Calculated properties

## boron at a Σ13 (510)[001] symmetrical tilt grain boundary in body-centered cubic tungsten, 1.3 solute atoms per nm²
RPBE results
remark: the same calculation in r2SCAN missed its lab check
solute segregation energy from its most stable site in bulk W to the most favourable segregation site (negative for exothermic segregation): -4.37 eV